DFT results

Ruddlesden-Popper K3Cu2F7 | r²SCAN+U | mean Bader basin volume (K): 18.5 Å³ | mean Bader basin volume (Cu): 8.5 Å³ | mean Bader basin volume (F): 14.1 Å³
orthorhombic thorium digermanide [Cmmm] | DFT-r2SCAN | nearest neighbours (Ge–Ge): 2.55 Å | nearest neighbours (Th–Ge): 3.06 Å
alamosite (lead metasilicate) | r²SCAN with spin–orbit coupling | valence spin splitting: 0.00 meV | valence spin splitting coefficient α: 0.00 eV Å | conduction spin splitting: 0.00 meV | conduction spin splitting coefficient α: 0.00 eV Å
trigonal NaSrLaH6 [P3] | r²SCAN shifted to the HSE06 gap | refractive index at long wavelengths: 1.94 | electronic permittivity: 3.78 | refractive index at 589 nm: 2.02 | birefringence at long wavelengths: 0.019 | birefringence at 589 nm: 0.013 | Abbe number: 19